Computed values

Calculations on the (100) surface of Al3In2P3As2 [Imm2, orthorhombic] (8.1 Å film) with DFT (LDA) (remark: doubtful: it includes the strain energy of another functional's geometry) yield a γ_surf of 0.86 J m⁻². Calculations on the (10-10) surface of Ti3Zr3SiAs2 [P-62m, hexagonal] (6.0 Å film) with DFT (LDA) (remark: doubtful: it includes the strain energy of another functional's geometry) yield a γ_surf of 2.18 J m⁻². With DFT (LDA), we obtain for the (10-10) surface of Sc3ZnAl3Ge2 [P-62m] (5.9 Å film) (remark: doubtful: it includes the strain energy of another functional's geometry) a γ_surf of 1.42 J m⁻². Calculations on the (10-10) surface of Ag3Ca3AsSb2 [P-62m, hexagonal] (6.3 Å film) with DFT-PBEsol yield a γ_surf of 0.94 J m⁻². Calculations on the (100) surface of CuCa2O2Cl2 [I4/mmm, tetragonal] (5.7 Å film) with DFT-PBEsol yield a γ_surf of 0.95 J m⁻². With DFT-HSE06, we obtain for the (001) surface of BaSO4 [Pnma] (7.1 Å film) a γ_surf of 0.33 J m⁻². Calculations on the (110) surface of V4CrMn [P4/mmm] (8.1 Å film) with DFT-r2SCAN yield a γ_surf of 3.07 J m⁻². Calculations on the (100) surface of Ni3Sb [I4/mmm, tetragonal] (9.2 Å film) with DFT (LDA) (remark: doubtful: it includes the strain energy of another functional's geometry) yield a γ_surf of 2.15 J m⁻². Calculations on the (110) surface of Sn6AuNi [C2/m, monoclinic] (9.9 Å film) with DFT-r2SCAN yield a γ_surf of 0.59 J m⁻². Calculations on the (111) surface of Cr [Pm-3n, cubic] (5.5 Å film) with DFT-r2SCAN yield a γ_surf of 3.80 J m⁻². In experiments on Cr (Im-3m), the mean surface energy is 2.3 J/m² (solid at melting point). With DFT-HSE06, we obtain for the (101) surface of PdFe4Hf5 [P4/mmm, tetragonal] (6.0 Å film) (remark: doubtful: it includes the strain energy of another functional's geometry) a γ_surf of 2.78 J m⁻². Calculations on the (11-20) surface of SrGeTeO6 [P312, trigonal] (10.2 Å film) with MACE-MPA-0 (machine-learned potential) yield a γ_surf of 1.07 J m⁻². With PET-OMat-S (machine-learned potential), we obtain for the (11-20) surface of Zn2Mg2BaGe2 [R-3m, rhombohedral] (6.7 Å film) a γ_surf of 0.49 J m⁻². Calculations on the (101) surface of V3B2 [P4/mbm, tetragonal] (7.9 Å film) with PET-MAD-S 1.6 (machine-learned potential) yield a γ_surf of 4.11 J m⁻². With HSE12s, we obtain for the (010) surface of Ta2Rh3 [Fdd2] (13.1 Å film) (remark: doubtful: it includes the strain energy of another functional's geometry) a γ_surf of 2.94 J m⁻². With vdW-DF-cx, we obtain for the (001) surface of Hf6MnZn5 [Immm] (20.5 Å film) (remark: doubtful: it includes the strain energy of another functional's geometry) a γ_surf of 2.22 J m⁻². Calculations on the (010) surface of Ba2ZnSn [P21/m] (14.4 Å film) with DFT-PBEsol yield a γ_surf of 0.59 J m⁻². Calculations on the (101) surface of Al4Ta2Zr [I4/mmm, tetragonal] (12.6 Å film) with DFT (LDA) (remark: doubtful: it includes the strain energy of another functional's geometry) yield a γ_surf of 2.16 J m⁻². Calculations on the (010) surface of NiPt5 [Cmmm, orthorhombic] (5.8 Å film) with SevenNet-0 (machine-learned potential) yield a γ_surf of 1.81 J m⁻². With r²SCAN+SOC, we obtain for the (100) surface of D0a Pt3Nb (9.1 Å film) a γ_surf of 1.98 J m⁻². Calculations on the (0001) surface of Ru [R-3m, rhombohedral] (10.7 Å film) with rev-vdW-DF2 yield a γ_surf of 2.87 J m⁻². With DFT-PBEsol, we obtain for the (010) surface of Cu5Pd6Ge [Cmmm, orthorhombic] (12.6 Å film) a γ_surf of 1.72 J m⁻². With r²SCAN+SOC, we obtain for the (100) surface of CuPt2Hf [I4/mmm, tetragonal] (4.0 Å film) (remark: doubtful: it includes the strain energy of another functional's geometry) a γ_surf of 2.28 J m⁻². Calculations on the (010) surface of CaPb2Te3 [Immm] (9.6 Å film) with DFT-r2SCAN yield a γ_surf of 0.29 J m⁻². With PET-OMat-S (machine-learned potential), we obtain for the (010) surface of InMoO4 [Cmmm, orthorhombic] (6.8 Å film) a γ_surf of 0.50 J m⁻². Calculations on the (101) surface of Ag4Au5Ge [P4/mmm, tetragonal] (11.4 Å film) with DFT-r2SCAN yield a γ_surf of 0.94 J m⁻². Calculations on the (001) surface of BaNCOI [Pnma, orthorhombic] (11.8 Å film) with TM (remark: doubtful: it includes the strain energy of another functional's geometry) yield a γ_surf of 0.38 J m⁻². Calculations on the (110) surface of RhTaZr2 [P4/mmm, tetragonal] (7.0 Å film) with r²SCAN+rVV10 yield a γ_surf of 2.30 J m⁻². Calculations on the (10-10) surface of D019 Ti3Sn [P63/mmc] (15.2 Å film) with BEEF-vdW (remark: doubtful: it includes the strain energy of another functional's geometry) yield a γ_surf of 1.59 J m⁻². Calculations on the (110) surface of Zn4Ca5Sr [P4/mmm, tetragonal] (7.8 Å film) with DFT-PBEsol yield a γ_surf of 0.64 J m⁻². With DFT-HSE06, we obtain for the (110) surface of SbAs2Se6 [C2/c] (15.8 Å film) (remark: doubtful: it includes the strain energy of another functional's geometry) a γ_surf of -0.03 J m⁻². With PET-MAD-S 1.6 (machine-learned potential), we obtain for the (10-10) surface of HfRhAs [P-62m] (22.9 Å film) a γ_surf of 2.10 J m⁻².